Calculated properties

1. amorphous In-Zn-O with In:Zn = 5:1, Zn atom (bonded to 4 O; 2.52 Å from the defect) at interstitial H (charge -1; as a hydroxyl; nearest metals Zn at 2.5 Å, In at 2.6 Å, In at 2.9 Å, In at 2.9 Å and In at 3.0 Å): r²SCAN (remark: not checked against measurements; a learned potential made the glass; it may ionize in a larger cell; metals trap two of the electrons, and in HSE06 such forms are almost never as stable as charge +1; without the cell's charged background, about 0.2 eV higher per unit of positive charge; with the core hole its sign may differ) initial-state Zn 1s core-level shift (CLS) from the mean Zn binding energy in the defect-free film -0.16 eV, initial-state chemical shift of the Zn 1s XPS binding energy from the same atom's defect-free value 0.29 eV
2. pristine Al(111), N atom (bonded to 2 C and Hf; one of 2 alike) of intact adsorbed HfCp(NMe2)3, θ = 0.91 nm⁻²: RPBE ΔSCF on r²SCAN+rVV10 geometries (remark: not checked against measurements; the hole is probably overscreened in this small cell; a charge-transfer final state, so the main line may lie higher) core-level N 1s binding-energy shift (relative to N bonded to 2 C and Hf in gaseous HfCp(NMe2)3, a mean over 3 such atoms, after adding the adsorbate-free surface's work function) 0.48 eV
3. a-SiO2 with OH coverage of 4.1 nm⁻², C atom (bonded to 3 H and C; one of 4 alike) of intact adsorbed Hf(OEt)4, θ = 0.34 nm⁻²: PBEsol ΔSCF on r²SCAN+rVV10 geometries (remark: its lab check passed, but had no case like this; one small patch, and a learned potential made the glass; the surface is metastable, as it has a lower form; at best metastable, as a reacted form is lower) BE(C 1s) relative to E_vac of the surface prior to adsorption (single-line experimental calibration) 289.99 eV
4. Pt on W's site in amorphous W2C, mean over sites: PBEsol on r²SCAN geometries (remark: not checked against measurements; a learned potential made the glass) substitution energy relative to bulk Pt and bulk W 0.47 eV
5. Fe at the Pd site of monolayer PdSe2 in the pentagonal phase (free-standing): r²SCAN+rVV10 (remark: such values missed their lab check) (+/0) charge transition level above the VBM -0.13 eV, (+/0) charge transition level below the CBM 1.74 eV, ε(+1/0) vs. vacuum -5.74 eV, (0/−) charge transition level above the VBM 1.79 eV, (0/−) charge transition level below the CBM -0.18 eV, ε(0/-1) vs. vacuum -3.82 eV
6. TeZn in F-43m, no. 216, Pd-on-Zn substitution: HSE emission FWHM at 300 K for electron capture in charge state 0 0.24 eV
7. aqueous cleavage of the Si-C bond of SiF3-CH2SiH3 (a cluster model of SiC or SiCO) by water (helped by NH3), associative attack at 1 molar etchant, with 3 more water molecules included explicitly: PBE0-D3(BJ)/SMD//B3LYP-D4 (remark: this method missed its lab check) Gibbs free energy barrier at 25 °C (largest rise from the reactants or any preceding minimum) 130.5 kJ mol⁻¹, log₁₀(k_TST/s⁻¹) per bond (25 °C, [etchant] = 1 M) -10.1
8. surface reaction H2* + F* → HF* + H* on the Hf/N-terminated HfN(100) surface: rev-vdW-DF2 (remark: this method missed its lab check; freeing the products takes more than this barrier; only an estimate, as no saddle converged; a reactant or product has no intact minimum) transition-state energy relative to the separately adsorbed reactants 1.55 eV